Simulation summary

Calculations on BaAl2Te4 in #125 with r2SCAN+rVV10 yield a DOS effective mass of electrons mde of 0.32 m₀, a m*e along the lightest axis of 0.30 m₀, a largest principal value of the conduction-band effective mass tensor of 0.34 m₀, an energy separation to the next conduction band at the CBM of 1.17 eV, a m*_DOS,h of 1.77 m₀ and a smallest principal effective mass of holes of 0.72 m₀.
With DFT (r2SCAN), we obtain for InTiNbN4 in #36 a computed band gap of 0.57 eV.
Calculations on Ca4Tl3F2 in #139 with r2SCAN+rVV10, from the Fermi surface yield an average Drude plasma frequency of 4.83 eV.
Calculations on NaMo3S3 in #12 with r2SCAN+rVV10 yield a V/N of 20.1 Å³/atom.